Formula & Case & Method & Remark & Shift of the vacuum level by the adsorbate (relative to the adsorbate-free surface) [eV] \\
\hline
silanol-terminated SiO2 (α-cristobalite, (101) face) with 4.9 single ≡Si–OH sites per nm² & adsorbed product of the step O-SiH2(NHtBu)* + OH → O-SiH(NHtBu)(OH)* + H (earlier: SiH2(NHtBu)2 binds at O-H and loses NHtBu as tBuNH2), at a coverage of 0.61/nm² & r²SCAN on r²SCAN+rVV10 geometries & the product may have lower forms & -0.35 \\
clean monoclinic HfO2(001) surface & intact adsorbed GeH4, at a coverage of 0.95/nm² & r²SCAN on r²SCAN+rVV10 geometries & the surface is metastable, as it has a lower form; at best metastable, as a reacted form is lower & -0.54 \\
Si0.5Ge0.5(100) with OH and H coadsorbed at the Si and Ge sites, respectively, of every dimer, on alternate sides of the row & adsorbed atomic O, at a coverage of 0.82/nm² & r²SCAN on r²SCAN+rVV10 geometries & one random arrangement of the alloy; a bond of the surface opens & -0.08 \\